Computed values

HSE06 predicts that the tetragonal Al3AgNi2 (1 1 0) surface (space group P4/mmm) (10.2 Å film) has a work function of 4.7 eV.

HSE06 gives a (110) film of NbTaSi (about 9 Å thick ({112} on the underlying tetragonal axes)) a work function of 3.9 eV.

r2SCAN gives the tetragonal InRh2Hf2 (1 0 0) surface (space group P4/mbm) (3.8 Å film) a work function of 4.2 eV.

LDA gives the monoclinic Sn2Ag4Au3 (1 0 0) surface (space group C2/m) (8.9 Å film) a work function of 4.8 eV.

vdW-DF predicts that the hexagonal Sn2Ni4YLa (11-20) surface (space group P-6m2) (10.9 Å film) has a work function of 3.5 eV.

HSE06 gives the (110) surface of BaCaZn (space group P4/mmm) (10.9 Å film) a work function of 2.6 eV.

HSE06 gives a (001) film of Al12Cr (about 8 Å thick, with Zn for the outermost Al) (remark: doubtful) a work function of 4.1 eV.

PBEsol gives the tetragonal SnAg2LaGe (1 0 0) surface (space group I4mm) (6.6 Å film) a work function of 3.9 eV.